Computed values

1. gas-phase reaction [AlMe2(OEt)]2 → 2 AlMe2(OEt): CCSD(T)//PBE0-D3(BJ) (remark: not checked against measurements) Δ_dissH(298 K) 252.8 kJ/mol
2. a-Al₂O₃ (7.2 OH/nm²), full inhibitor layer of (diethylamino)trimethylsilane (bound by SiMe3(NEt2) + H* → SiC3H9* + C4H11N), 1.11 nm² cell, 2.7 molecules per nm²: ωB97M-V//r2SCAN+rVV10 (remark: r2SCAN+rVV10 missed its lab check on layers' densities and losses; one patch of a glass that a learned potential made; the slab has a lower form; this layer may not form) average ΔE of reaction per molecule -1.15 eV, reaction energy for returning the most weakly bound molecule to the layer -1.10 eV
3. a-Al₂O₃ between platinum (111) contacts, Al atom (bonded to 6 O at 1.86 to 2.12 Å; 3.4 Å into the amorphous Al2O3 from the electrode's outer plane) in a stack: PBEsol ΔSCF on r2SCAN geometries (remark: atoms' shifts narrowly missed their lab check; one small model of the interface; the oxide's binding energies are probably too high) BE(Al 2p) from the Fermi level after calibration against a single measured line 74.26 eV
4. ZrO₂:Nd (18.8 cat%) in the monoclinic P21/c phase with compensating V_O on 4.69% of sites, stress-free, one quasi-random Zr26Nd6O61 cell: r2SCAN+rVV10 (remark: not checked against measurements) mean electronic dielectric constant 4.70